DFT results

According to rev-vdW-DF2//r2SCAN+rVV10, adsorption structure of HCOOH on bare, non-hydroxylated β-Ga2O3(010) (coverage 0.73 per nm², reacted: split into CHO2 (on Ga) and H (on O), 1 O-H bond opened) (remark: the surface is metastable, as it has a lower form; other products may be lower) has a reactive chemisorption energy, gas-phase reference (negative = exothermic) of -2.87 eV.
According to PBEsol on r2SCAN+rVV10 geometries, a free-standing HfO2 slab (parent phase: non-polar orthorhombic Pbcn, orientation: (111), cation layers: 5) (indexed with a = 4.9 Å, b = 5.7 Å, c = 5.2 Å, clean slab biaxially strained by -3%) (remark: not checked against measurements) has an E_rel of the parent bulk at equal strain (ref. unstrained bulk m-phase, P21/c) of 195.3 meV per cation.